r2SCAN+rVV10 run on SiO₂ glass of ordinary density modelled by the bond-switching method, one Xe atom, at one cell's bottleneck, in a ring of 7 Si and 7 O atoms, centred 2.21 Å from the nearest atom of the undisturbed glass, closest contact Xe to O 2.74 Å (remark: the glass is a bond-switching model) finished: hop distance over the barrier = 5.7 Å, largest net atomic displacement in the glass network on barrier crossing = 0.6 Å, ETS − E(shallower site) for that single hop at coarser settings = 1.47 eV, single-hop migration barrier from the deeper site (coarser settings) = 2.65 eV